Calculated properties

## HgGa4As4S (11-20) (R3m, No. 160)
r2SCAN+rVV10 results
specific surface energy: 0.7 J/m²

## V3GaC (Cmcm)
r2SCAN+rVV10 results
magnetization M: 0.0 μB/atom

## Ca2CdP2 (Cmc21)
r2SCAN+rVV10 results
magnetization M: 0.0 μB/atom

## NaMn2N3 (001) (Cmc21, No. 36)
RPBE results
RPBE ΔE_ads(*H): -0.28 eV